Calculations on Al(N(CH₃)₂)(Cp)* → Al(Cp)* + N(CH₃)₂* on Al/Co-terminated CoAl(110) with harmonic transition-state theory on rev-vdW-DF2 (remark: this method missed its lab check on barriers; an adsorbate's ring lies on the surface, and has nearly left its metal) yield a lg(k_fwd/s⁻¹) at 200 °C of 0.6, a lg(k_fwd/s⁻¹) at 300 °C of 2.9 and a lg(k_fwd/s⁻¹) at 400 °C of 4.5. Calculations on Ti2AlN in P63/mmc (MAX-phase structure, in shear on (0001) along [1-100], other stresses relaxed) with RPBE (remark: not checked against measurements) yield an engineering shear strain at peak shear stress of 12.7 %. With HISS, we obtain for a vanadium-for-Ti substitution in anatase TiO₂ (spin magnetic moments of 1 and 2 μB in charge states 0 and -1, respectively) (remark: the carrier changes its orbital on the way; such barriers missed their lab check, and real ones can be far lower) a Marcus barrier for electron capture in charge state 0 of 0.01 eV. With BEEF-vdW on rev-vdW-DF2 geometries, we obtain for an ordered monolayer of the thiol C4H10S (R-SH → RS* + ½ H2, R = butyl) on bare (0001)-oriented rhenium surface (molecular coverage 4.36 nm⁻², 2 per periodic cell) (remark: this kind of calculation missed its lab check; such changes were mostly too negative) a ΔΦ of -1.62 eV. With DFT-HSE06, we obtain for an O atom (bonded to 1 C at 1.42 Å and 1 Si at 1.62 Å with an angle of 138°; 3.0 Å from the defect's centre; 0.6 Å into the amorphous SiO2 from the interface at the C face (000-1) of 4H-SiC) at interstitial H (charge +1; 0.2 Å into the amorphous SiO2 from the interface at the C face (000-1) of 4H-SiC) in a stack of nitrided 4H-SiC/SiO₂ stack with (0001) and (000-1) interfaces (remark: one small model of the interface) an O IAO charge (ground state) of -0.67 e. With HSE06 on r2SCAN geometries, we obtain for Ni interstitial migration in NbB₂ in P6/mmm, #191 (remark: not checked against measurements; a hybrid on so coarse a k-mesh is unreliable in a metal) a barrier to migration parallel to the (001) plane of 2.49 eV. With DD-PBE0 on HSE06 geometries, we obtain for the S_Si-Sn_Si complex in Si (charge +1, spin 1/2, about C3v symmetry, nucleus: Si with 3 Si at 2.34 to 2.35 Å and 1 S at 2.41 Å, with the most spin, mean of 3 alike) (remark: probably depends on the cell's size) a site spin magnetisation (Voronoi-cell integration) of 0.112 electrons. Calculations on a 4-layer stack of GaSe in AbbA CaaC AbbA BccB stacking (sites lettered from the bottom, anions in capitals) with rev-vdW-DF2 with spin-orbit coupling (remark: not checked against measurements) yield an E_VBM relative to the top-surface vacuum level, at k = Γ + 0.11(K − Γ) of -5.428 eV, a share of the VBM partial charge density in layer 1 from the bottom of 14 %, a share of the VBM partial charge density in layer 2 from the bottom of 34 %, a share of the VBM partial charge density in layer 3 from the bottom of 36 %, a share of the VBM partial charge density in layer 4 from the bottom of 16 % and a CBM energy at the Γ point referenced to the top-surface vacuum level of -4.421 eV. Calculations on missing oxygen atom in a low-density amorphous InGaZnO₄ network of 4.75 g/cm³ (N = 168 atoms, sample 5) with HISS + transition-state theory with r2SCAN prefactors (remark: a learned potential made the glass; not checked against measurements; corrected for the glass's own relaxation) yield a log10 D_eff [cm²/s] (T = 100 °C, E_F = CBM, trapping at q = 0) of -33.6, a log10 D_eff [cm²/s] (T = 200 °C, E_F = CBM, trapping at q = 0) of -26.6, a log10 D_eff [cm²/s] (T = 300 °C, E_F = CBM, trapping at q = 0) of -22.1 and a log10 D_eff [cm²/s] (T = 400 °C, E_F = CBM, trapping at q = 0) of -19.0. With r2SCAN+rVV10, we obtain for an antiparallel bilayer of CdI2-type CaCl2 sliding from AbC AcB to AbC BaC stacking (sites lettered from the bottom, anions in capitals) (remark: not checked against measurements) a γ_DW (shear, Frenkel-Kontorova) of 0.459 eV/nm, a Frenkel-Kontorova tensile soliton energy of 0.720 eV/nm and a tensile domain wall width (Frenkel-Kontorova model) of 4.51 nm. With PBEsol on rescaled r2SCAN geometries, we obtain for a free-standing (100) slab, 0.73 nm thick, of PtAl in P2₁3, #198 (6 atomic planes, top and bottom both Al/Pt-terminated, each 0.92 Å from the next Al/Pt layer inward as cut, ordered overlayer of 4.2 O adatoms per nm² on the upper surface) (remark: not checked against measurements) a surface binding energy per adsorbed O atom with respect to ½ O₂ (negative if favourable, not ZPE-corrected) of -2.74 eV. Calculations on vacancy-mediated migration of Rh in MoSi₂ in I4/mmm, #139 (substituting for Mo, as a complex with a vacant Mo site) with RPBE on r2SCAN geometries (remark: the same calculation in r2SCAN missed its lab check; may not be converged with the cell's size; an upper bound) yield a diffusion activation energy at constant vacancy concentration of 5.41 eV. With HISS, we obtain for N_O-H complex near the a-Al₂O₃/a-InGa₃Zn₂O₈ interface (2.5 Å into the a-InGa₃Zn₂O₈ from interface 1) (remark: one site in one model; includes a wider rearrangement of the stack; an unsure charge correction; the passivant doesn't stay bonded at the defect; not checked against measurements) an energy released on binding a free H atom, with the defect in charge state +5 both before and after of 3.75 eV, an energy released on binding a free H atom, with the defect in charge state +4 both before and after of 4.26 eV, an energy released on binding a free H atom, with the defect in charge state +3 both before and after of 4.37 eV, an energy released on binding a free H atom, with the defect in charge state +2 both before and after of 3.66 eV, a detachment energy of hydrogen as a free atom when the Fermi level lies at the valence band edge of amorphous InGa₃Zn₂O₈ of 6.53 eV and a H binding energy with E_F at midgap of a-InGa₃Zn₂O₈ (free-atom reference, positive = bound) of 4.62 eV. With G0W0@ωB97X-D3(BJ)//ωB97X-D3(BJ), we obtain for gaseous Co(EtCp)F (name: (ethylcyclopentadienyl)fluorocobalt) (remark: not checked against measurements) a binding energy of occupied level 31, counted from the highest, with levels of like energy grouped of 15.6 eV, a binding energy of occupied level 32, counted from the highest, with levels of like energy grouped of 17.2 eV, a binding energy of occupied level 33, counted from the highest, with levels of like energy grouped of 18.1 eV, a binding energy of occupied level 34, counted from the highest, with levels of like energy grouped of 18.5 eV, a binding energy of occupied level 35, counted from the highest, with levels of like energy grouped of 20.7 eV and a binding energy of occupied level 36, counted from the highest, with levels of like energy grouped of 22.8 eV. With DFT-r2SCAN, we obtain for a free-standing (110) slab, 1.16 nm thick, of Al₂Sc in Fd-3m, #227 (9 atomic layers, symmetric Al termination) (remark: this method missed its lab check on elements' work functions) a WF of 4.42 eV. With harmonic transition-state theory on RPBE//rev-vdW-DF2, we obtain for the dissociation of adsorbed RuH₂ into adsorbed RuH and H on the Al/Ru-terminated RuAl(110) surface a lg(k_fwd/s⁻¹) at 200 °C of 11.6, a lg(k_fwd/s⁻¹) at 300 °C of 11.9, a lg(k_fwd/s⁻¹) at 400 °C of 12.1 and a log10 of the backward rate constant in site⁻¹ s⁻¹ at 300 °C and unit coverages of 9.5. With LAK on r2SCAN geometries, we obtain for a Ga atom (bonded to 4 O; 3.73 Å from the defect) at interstitial H (charge +1; as a hydroxyl; nearest metals Ga at 2.2 Å, Ga at 2.4 Å, Ga at 2.7 Å, Ga at 2.7 Å and Ga at 2.8 Å) in amorphous indium-gallium oxide (1:2 In:Ga) (remark: such values missed their lab check; a learned potential made the glass; includes a lasting rearrangement of the glass; the sign means little, as η is near 1) a nuclear quadrupole coupling constant C_Q of ⁷¹Ga of -10.0 MHz. With r2SCAN+rVV10, we obtain for a (001) superlattice of anatase TiO2 and SiO2 (5 and 1 cation planes in turn, stress-free, space group I-4m2) (remark: not checked against measurements; functionals give different space groups) a VBM O fraction of 0.91, a VBM Ti fraction of 0.09 and a titanium character of the conduction-band-edge states of 0.98. Calculations on the Ge_Y-Zr_Y complex in cubic Y₂O₃ in Ia-3, #206 (global-minimum configuration found for each charge state) with DFT-HSE06 (remark: not checked against measurements) yield a lowest principal elastic dipole moment at charge -2 and E_F = E_v (positive sign: defect expands the lattice) of -1.2 eV, a median eigenvalue of P_ij for q = -2 and E_F = E_v (positive = lattice expansion) of 7.7 eV and a largest principal elastic dipole component, q = -2, Fermi level referenced to and set at the VBM (positive sign for lattice dilation) of 9.2 eV. With DFT-HSE06, we obtain for the Cd_Ga-Gaᵢ complex in GaN (global-minimum configuration found for each charge state) (remark: not checked against measurements) a change in charged-state formation energy at E_F = VBM, q = +2, hydrostatic ΔV/V = -1.5% of 399 meV, a change in charged-state formation energy at E_F = VBM, q = +2, hydrostatic ΔV/V = +1.5% of -386 meV, a ΔE_form (-2% biaxial strain, (001) plane, q = +2, E_F at VBM) of 784 meV, a ΔE_form (+2% biaxial strain, (001) plane, q = +2, E_F at VBM) of -494 meV, a formation enthalpy change of the defect in charge state +2 with uniaxial loading along [100] to -1% strain, preferred orientation, Fermi energy at the valence-band edge of 193 meV and a formation enthalpy change of the defect in charge state +2 with uniaxial loading along [100] to +1% strain, preferred orientation, Fermi energy at the valence-band edge of -67 meV. Calculations on a Nᵢ center in monoclinic ZrO₂ in P2₁/c, #14 (spin magnetic moments of 1 and 0 μB in charge states -2 and -3, respectively) with DFT-HSE06 (remark: one charge is never the lowest (negative U); such values missed their lab check) yield a relaxation energy in charge state -2, from the equilibrium geometry of charge state -3 of 1.76 eV, a Huang–Rhys S of the final charge state -2 after a vertical transition at the geometry of charge state -3 of 61, a ħω_eff, charge state q = -2, along the -2/-3 configuration coordinate of 26 meV, a relaxation energy in charge state -3, from the equilibrium geometry of charge state -2 of 1.72 eV, a Huang–Rhys S of the final charge state -3 after a vertical transition at the geometry of charge state -2 of 58 and a ħω_eff, charge state q = -3, along the -2/-3 configuration coordinate of 27 meV. With LAK on r2SCAN geometries, we obtain for F-43m AlSb with [Ge_Sb] = 1.1×10²¹ cm⁻³ (6.25% of Sb sites) (periodic impurity array (q = 0), undoped r2SCAN+rVV10 latt. params., w/o SOC) (remark: the same calculation in HSE06 missed its lab check) a rigid-band optical mass of the undoped host at the same hole density of 0.446 m_e and an unscreened plasma energy of the undoped host in the rigid-band approximation at the same hole concentration of 1.82 eV. With PBEsol on HSE06 geometries, we obtain for N on O's site next to N on O's site in HfZrO4 in Pc (polar orthorhombic phase, Hf and Zr in alternate (001) planes, charge -1, spin 1/2, on the O site with 2 Hf and 1 Zr at a mean 2.11 Å and the O site with 2 Hf and 2 Zr at a mean 2.19 Å, about C1 symmetry, nucleus: Hf with 1 N at 2.10 Å and 6 O at 2.11 to 2.25 Å, 2.1 Å from the atom with the most spin) (remark: this charge is never the stable one) a site spin magnetisation (Voronoi-cell integration) of 0.002 electrons. With LAK on r2SCAN geometries, we obtain for an O atom (bonded to 2 In and 1 Ga; 3.51 Å from the defect) at interstitial H (charge -1; as H on metal; nearest metals In at 1.8 Å, In at 2.2 Å, In at 2.5 Å, Ga at 3.0 Å and Ga at 3.2 Å) in amorphous In-Ga oxide (In:Ga = 1:1) (remark: such values missed their lab check; a learned potential made the glass; usually not the lowest form at this charge) a ¹⁷O C_Q of 4.26 MHz. Calculations on a Feᵢ center in HfSiO₄ in I4₁/amd, #141 (in the most stable geometry along its diffusion pathway) with DFT-HSE06 (remark: not checked against measurements) yield a relaxation volume of the defect with charge +3, electron chemical potential at the VBM of 12.3 Å3 and a relaxation volume in charge state +3 with the Fermi level at the conduction band minimum of 24.1 Å3. With RPBE on r2SCAN+rVV10 geometries, we obtain for a polar Pca2_1 Hf₀.₅Zr₀.₅O₂(001) slab between the (110) faces of two molybdenum electrodes shorted together (8 cation planes thick, ordered alloy, bcc Mo strained to fit the film, abrupt single-domain model, polarization counted from cubic fluorite, with Zn in place of all the outermost cations and 1 O removed for each outermost cation at its top interface, polarized toward the top interface) (remark: not checked against measurements; the film became distorted at an interface) an out-of-plane electric field E_film (negative if opposed to the polarization P) of 0.4 MV/cm. With r2SCAN+rVV10, we obtain for the 2D heterojunction of monolayer GaS and polar α-In₂Se₃-structured monolayer Ga₂Te₃ ((2×2)/(√3×√3)R30° supercell, polar layer strained to match, polarization pointing away from GaS on its octahedral side) (remark: not checked against measurements) a CBO (GaS CBM minus polar-layer CBM) of 1.252 eV and a GaS CBM referenced to the vacuum level on the polar-layer side of -2.905 eV. With DD-PBE0 on HSE06 geometries, we obtain for the Hf_Si-Si_N complex in beta-Si₃N₄ (charge -2, spin 1/2, on the N site with 3 Si at a mean 1.74 Å, about C1 symmetry, nucleus: N with 3 Si at 1.74 to 1.75 Å, 2.79 Å from the atom with the most spin) an a_iso(¹⁴N) of 11.1 MHz, an axial part b of the ¹⁴N hyperfine interaction (A∥ = a_iso + 2b) of 2.10 MHz, a ¹⁴N nuclear quadrupole coupling constant of -2.39 MHz and a site spin magnetisation (Voronoi-cell integration) of 0.048 electrons. Calculations on an O atom (bonded to 1 In, 1 Ga and 1 Zn at 1.86 to 2.14 Å) in amorphous In-Ga-Zn-O (In:Ga:Zn = 2:1:2) (defect-free, melt-quenched sample 5) with HSE06 on r2SCAN geometries (remark: such values missed their lab check; a learned potential made the glass) yield a ¹⁷O C_Q of 5.43 MHz. Calculations on a C atom (bonded to H and 2 C) of intact adsorbed acetylacetone (enol) on bare a-Al₂O₃ (adsorbed at an areal density of 0.90/nm²) with r2SCAN on r2SCAN+rVV10 geometries (remark: one small patch, and a learned potential made the glass; at best metastable, as a reacted form is lower) yield a Bader atomic charge q(C) in the electronic ground state of 0.02 e, a Bader charge of C with the core hole (hole charge included) of -1.27 e and a Bader electrons gained by the adsorbate upon core-hole creation (overestimates the charge transfer) of 0.14. With RPBE//r2SCAN+rVV10, we obtain for the reaction Ga* + 3 F* + 2 NH3(g) → Ga vacancy + GaF(NH2)2(g) + 2 HF(g) at a top Ga atom (originally bonded to 3 F and 2 O) on fluorinated β-Ga₂O₃ (010) surface with an F coverage of 11.6 nm⁻² (1.37 nm² surface cell) (remark: r2SCAN+rVV10 missed its lab check on which materials etch; the surface is metastable, as it has a lower form) an overall reaction energy, normalized per atom removed of 3.01 eV. Calculations on HI adsorbed on Ru(0001) precovered with 9.8 CO per nm² (1.02 nm² cell) with rev-vdW-DF2 (remark: this method missed its lab check on clean surfaces) yield an energy of adsorption (negative = exothermic) of -0.63 eV.